DFT results

Within r2SCAN+rVV10, the reaction Ti-O + HF → Ti-F + H-O of one molecule with one Ti-O bond in amorphous-phase SrTiO3 (at one 1.8 Å bond picked for a low transition state, with the attacked Ti bonded to 5 O, and the leaving O to 1 Ti and 3 Sr at angles of 100°, 100° and 106° to the bond, in the product) (remark: a learned potential made the glass; other bonds change too; the molecule falls apart with no barrier; the attacked bond doesn't fully break) is found to have a Bader charge on the attacked Ti atom of 2.30 e, a Bader effective charge of the departing O atom of -1.33 e, a net Bader charge on the reacting molecule's F of -0.84 e and an AIM charge on the hydrogen atom being transferred of 0.60 e.